Computed values

[rev-vdW-DF2] substitutional Sc impurity at a lattice site 1.8 Å beneath the (100) surface of Ir (remark: the real surface reconstructs, unlike this one): vertical position of Sc above the clean surface's outermost atoms = -1.80 angstrom, off-center displacement of Sc = 0.03 angstrom, nearest Sc–Ir separation = 2.66 angstrom, q_Bader(Sc) = 1.46 e, largest atomic displacement in the host lattice = 0.04 angstrom